Computed values

[r²SCAN on r²SCAN+rVV10 geometries] F-capped Si(111) with F bonded 1:1 to the top-layer Si atoms, C atom (in C2H6AlCl; bonded to 3 H and Al; one of 2 alike) of reacted AlMe2Cl (turned into C2H6AlClF (with F from the slab, on Si)), coverage 0.87 per nm² (remark: an idealized termination; other products may be lower): initial-state Bader charge of C (no core hole) = -0.72 e, final-state partial charge on C from Bader analysis, including the charge of the core hole = -1.36 e, increase in the adsorbate's Bader electron population with the core hole (an overestimate of the charge transfer) = 0.10